Be6B2S (Immm), (031) surface
functional: r2SCAN
specific surface energy: 1.12 J m-2

LuHf$_7$NiRh$_4$Ir$_3$Bi$_8$ (R3m, rhombohedral), (11$\bar{2}$0)-oriented surface, no spin
functional: r²SCAN+rVV10
specific surface energy: 2.00 J m-2

MnFe3Ga (P21/m), (11-1) surface
functional: r2SCAN
specific surface energy: 2.01 J m-2

Li$_2$Ag$_4$Te$_3$ (P$\bar{3}$m1, trigonal), (0001)-oriented surface
functional: r²SCAN+D4
specific surface energy: 0.24 J m-2